Simulation summary

B on Mg's site in MgO (Fm-3m) (in its lowest form at each charge) was studied in HSE06 hybrid DFT (remark: the supercell may bias an open shell's anisotropy; not checked against measurements), where its lowest principal value of the elastic dipole (positive if it expands the crystal) (charge 0) equals -0.3 eV, its middle principal value of the elastic dipole (positive if it expands the crystal) (charge 0) equals -0.3 eV and its highest principal value of the elastic dipole (positive if it expands the crystal) (charge 0) equals 8.7 eV.

Ar_i in A-La2O3 (in the lowest-energy configuration along its migration path) was studied in r2SCAN meta-GGA (remark: a rival form or path lies close; not checked against measurements), where its lowest principal value of the elastic dipole (positive if it expands the crystal) (charge 0) equals 6.3 eV, its middle principal value of the elastic dipole (positive if it expands the crystal) (charge 0) equals 15.7 eV and its highest principal value of the elastic dipole (positive if it expands the crystal) (charge 0) equals 15.7 eV.

Within DD-r2SCAN, Ni_Al in sapphire (Al2O3) (lowest-energy configuration for each charge state) (remark: not checked against measurements) is found to have a lowest principal value of the elastic dipole (positive if it expands the crystal) (charge +1, Fermi level at the valence band top) of -3.9 eV, a middle principal value of the elastic dipole (positive if it expands the crystal) (charge +1, Fermi level at the valence band top) of -3.9 eV and a highest principal value of the elastic dipole (positive if it expands the crystal) (charge +1, Fermi level at the valence band top) of 4.3 eV.

Within HSE06 hybrid DFT, the C_O-C_O associate in monoclinic HfO2 (#14) (lowest-energy configuration for each charge state) (remark: the supercell may bias an open shell's anisotropy; not checked against measurements) is found to have a lowest principal value of the elastic dipole (positive if it expands the crystal) (charge +1, Fermi level at the valence band top) of -1.9 eV, a middle principal value of the elastic dipole (positive if it expands the crystal) (charge +1, Fermi level at the valence band top) of 1.9 eV and a highest principal value of the elastic dipole (positive if it expands the crystal) (charge +1, Fermi level at the valence band top) of 7.9 eV.

The O_N-H_i associate in hexagonal GaN (lowest-energy configuration for each charge state) was studied in r2SCAN meta-GGA (remark: the pair may not be bound; not checked against measurements), where its lowest principal value of the elastic dipole (positive if it expands the crystal) (charge +2, Fermi level at the valence band top) equals 3.4 eV, its middle principal value of the elastic dipole (positive if it expands the crystal) (charge +2, Fermi level at the valence band top) equals 6.8 eV and its highest principal value of the elastic dipole (positive if it expands the crystal) (charge +2, Fermi level at the valence band top) equals 11.2 eV.

Within r2SCAN meta-GGA, Cd_Si in alpha-quartz SiO2 (#154) (lowest-energy configuration for each charge state) (remark: a doubtful state; depends on the cell's size; not checked against measurements) is found to have a lowest principal value of the elastic dipole (positive if it expands the crystal) (charge 0) of -15.3 eV, a middle principal value of the elastic dipole (positive if it expands the crystal) (charge 0) of 1.7 eV and a highest principal value of the elastic dipole (positive if it expands the crystal) (charge 0) of 16.4 eV.

Within r2SCAN meta-GGA, the C_Si-F_i associate in diamond cubic Si (#227) (lowest-energy configuration for each charge state) is found to have a lowest principal value of the elastic dipole (positive if it expands the crystal) (charge +1, Fermi level at the valence band top) of -11.6 eV, a middle principal value of the elastic dipole (positive if it expands the crystal) (charge +1, Fermi level at the valence band top) of -10.9 eV and a highest principal value of the elastic dipole (positive if it expands the crystal) (charge +1, Fermi level at the valence band top) of 0.8 eV.

Within r2SCAN meta-GGA, Mo_Si in 3C-SiC (#216) (lowest-energy configuration for each charge state) (remark: not checked against measurements) is found to have a lowest principal value of the elastic dipole (positive if it expands the crystal) (charge +1, Fermi level at the valence band top) of 7.8 eV, a middle principal value of the elastic dipole (positive if it expands the crystal) (charge +1, Fermi level at the valence band top) of 7.8 eV and a highest principal value of the elastic dipole (positive if it expands the crystal) (charge +1, Fermi level at the valence band top) of 10.7 eV.